Computed values

At the WC level, Al4GaP2As3 in Cm (remark: doubtful: it includes the strain energy of another functional's geometry) shows a ΔE_mix vs. Imm2 Al₅P₂As₃ and Imm2 Ga₅P₂As₃ of -0.55 meV per atom.